First-principles data

PBE0-D3(BJ)/SMD//B3LYP-D4 run on the aqueous cleavage of the Si-Sb bond of Si(OH)3-SbH2 (a cluster model of antimony-doped silicon) by OH⁻, 3 further explicit waters, etchant at 1 mol/L, associative path (remark: this method missed its lab check; in ωB97M-V/SMD it lies below a neighboring minimum, so is no barrier from that side) finished: G_rel(TS2) at 25 °C (Si–Sb bond rupture, isolated reactants = 0) = 4.7 kJ/mol
ωB97M-V/SMD//B3LYP-D4 run on Si–O bond-breaking reaction between H2O and the organosilicate low-k model compound Si(CH3)2F-OSiH3 in the aqueous phase, model with 3 extra explicit waters, reacting associatively in pure water (remark: this method missed its lab check; in ωB97M-V/SMD it lies below a neighboring minimum, so is no barrier from that side) finished: ΔG of TS2 vs. separated reactants (H transfer, 25 °C) = 91.0 kJ/mol, Gibbs free energy of TS3 (Si-O bond cleavage and H transfer) relative to the separated reactants at 25 °C = 89.4 kJ/mol
ωB97M-V/C-PCM//B3LYP-D4 run on the aqueous cleavage of the Si-N bond of Si(SiH3)3-NHSiH3 (a cluster model of silicon-rich nitride) by acid hydrolysis with H3O⁺, 3 further explicit waters, etchant at 1 mol/L, associative path (remark: this method missed its lab check; in ωB97M-V/SMD it lies below a neighboring minimum, so is no barrier from that side) finished: ΔG‡ of the second TS (Si–N scission with H transfer, 25 °C) measured from the separated reactants = 30.8 kJ/mol
ωB97M-V/C-PCM//B3LYP-D4 run on reaction of H3PO4 with Si(OSiH3)F2–OSiH3 (model compound for SiO2) that cleaves the Si–O linkage in aqueous solution, 1 M etchant, 4 more waters treated explicitly, associative channel (remark: this method missed its lab check; in ωB97M-V/SMD it lies below a neighboring minimum, so is no barrier from that side) finished: ΔG of TS2 vs. separated reactants (H transfer, 25 °C) = 53.0 kJ/mol
ωB97M-V/C-PCM//B3LYP-D4 run on cleavage of the Ge–Si bond by aqueous HF2⁻ in the Ge(OH)F2-SiH3 cluster model of SiGe, 1 M etchant, 3 more waters treated explicitly, associative channel (remark: this method missed its lab check; in ωB97M-V/SMD it lies below a neighboring minimum, so is no barrier from that side) finished: free energy of the second transition state (Ge–F bond formation and hydrogen transfer) with respect to the isolated reactants at 25 °C = 40.6 kJ/mol
LC-ωPBE-D3(BJ)/SMD//B3LYP-D4 run on the aqueous cleavage of the Si-Si bond of SiHF-Si on an edge of a ten-atom cage cut from silicon and capped with H, as on a (100) face (a cluster model of silicon) by water (helped by NH3), 3 further explicit waters, etchant at 1 mol/L, associative path (remark: this method missed its lab check; no saddle was found, so a constrained structure stands in for it) finished: Gibbs free energy of TS2 (Si–Si bond cleavage) relative to the separated reactants at 25 °C = 46.8 kJ/mol
LC-ωPBE-D3(BJ)/SMD//B3LYP-D4 run on the aqueous cleavage of the Ge-Ge bond of GeH(OH)2-GeH3 (a cluster model of germanium) by acid hydrolysis with H3O⁺, 3 further explicit waters, etchant at 1 mol/L, direct path with no adduct (remark: this method missed its lab check; in ωB97M-V/SMD it lies below a neighboring minimum, so is no barrier from that side; probably too high, as the hydronium must stay beside the bond) finished: free energy at 25 °C of the second activated complex (2 hydrogen transfers) relative to the sum of the individual reactant free energies = 186.3 kJ/mol
PBE0-D3(BJ)/SMD//B3LYP-D4 run on the aqueous cleavage of the Ti-N bond of Ti(OH)3-NHTi(OH)3 (a cluster model of the oxidised surface of a nitride of Ti) by HO2⁻ (keeping its O-O bond), 3 further explicit waters, etchant at 1 mol/L, a path on which the metal first binds the new group (remark: this method missed its lab check; in ωB97M-V/SMD it lies below a neighboring minimum, so is no barrier from that side; includes the metal's uptake of water; the metal may hold too few waters; forms with a further bridge, which can be much lower, were left out) finished: ΔG of TS2 vs. separated reactants (H transfer, 25 °C) = -56.2 kJ/mol
ωB97M-V/C-PCM//B3LYP-D4 run on the aqueous cleavage of the Si-N bond of Si(NH2)3-N(SiH3)2 (a cluster model of silicon nitride) by water (helped by H2SO4), 3 further explicit waters, etchant at 1 mol/L, its parts already together, associative path (remark: this method missed its lab check; in ωB97M-V/SMD it lies below a neighboring minimum, so is no barrier from that side) finished: ΔG of TS2 vs. separated reactants (H transfer, 25 °C) = -50.2 kJ/mol
r2SCAN-D4/SMD//B3LYP-D4 run on Si–O bond scission in aqueous Si(OSiH3)3-OH, a molecular model of SiO2, by H2O with the aid of NH3, 1 M etchant, 3 more waters treated explicitly, associative channel (remark: this method missed its lab check; in ωB97M-V/SMD it lies below a neighboring minimum, so is no barrier from that side) finished: ΔG of TS2 vs. separated reactants (H transfer, 25 °C) = 34.5 kJ/mol
ωB97M-V/SMD//B3LYP-D4 run on aqueous-phase Ge–O bond scission by HF + H3O⁺ in the SiGe model cluster Ge(SiH3)3-OH, reactants plus 3 explicit H2O, preformed etchant complex conc. 1 M, associative mechanism (remark: this method missed its lab check; in ωB97M-V/SMD it lies below a neighboring minimum, so is no barrier from that side) finished: ΔG of TS2 vs. separated reactants (H transfer, 25 °C) = 4.1 kJ/mol
ωB97M-V/C-PCM//B3LYP-D4 run on the aqueous cleavage of the In-P bond of In(OH)2(H2O)-PH2 (a cluster model of InP) by OH⁻, no further explicit waters, etchant at 1 mol/L, hydrolysis (remark: this method missed its lab check; in ωB97M-V/SMD it lies below a neighboring minimum, so is no barrier from that side; includes the metal's uptake of water; the metal may hold too few waters; with so few waters the separated reactants lie too high, so the etchant seems too reactive) finished: ΔG of TS2 vs. separated reactants (H transfer, 25 °C) = -16.7 kJ/mol
PBE0-D3(BJ)/SMD//B3LYP-D4 run on the aqueous cleavage of the Ge-Ge bond of GeH(GeH3)(OH)-GeH3 (a cluster model of germanium) by F⁻ with NH4⁺, 3 further explicit waters, etchant at 1 mol/L, its parts already together, direct path with no adduct (remark: this method missed its lab check; no saddle was found, so a constrained structure stands in for it) finished: ΔG(separated reactants → transition state 2) for forming the Ge–O bond at 25 °C = 120.1 kJ/mol
ωB97M-V/C-PCM//B3LYP-D4 run on the aqueous oxidation of the Si-C bond of Si(OH)F2-CH3 (a cluster model of a low-k organosilicate) by HO2⁻, 3 further explicit waters, etchant at 1 mol/L, multistep oxidation (remark: this method missed its lab check; probably too high, as this functional overestimates saddles with a long O-O bond) finished: Gibbs energy of the second transition state relative to the separated reactants (C-O forms, Si-C breaks and O-O breaks, 25 °C) = 90.4 kJ/mol
ωB97M-V/SMD//B3LYP-D4 run on cleavage of the Si–Ge bond by aqueous F⁻ in the Si(SiH3)2(OH)-GeH3 cluster model of SiGe, 1 M etchant, 3 more waters treated explicitly, associative channel (remark: this method missed its lab check; no saddle was found, so a constrained structure stands in for it) finished: G_rel(TS2) at 25 °C (Si–Ge bond rupture, isolated reactants = 0) = 27.7 kJ/mol
ωB97M-V/C-PCM//B3LYP-D4 run on H2C2O4-mediated scission of the Al–N bond of the AlN cluster model Al(OH)2(H2O)-NHAl(OH)2(H2O) in water, microsolvated by 3 extra waters, 1 mol/L etchant, metal binds the entering ligand first (remark: this method missed its lab check; no saddle was found, so a constrained structure stands in for it; includes the metal's uptake of water; the metal may hold too few waters; forms with a further bridge, which can be much lower, were left out) finished: ΔG(separated reactants → transition state 2) for forming the Al–O bond at 25 °C = -27.7 kJ/mol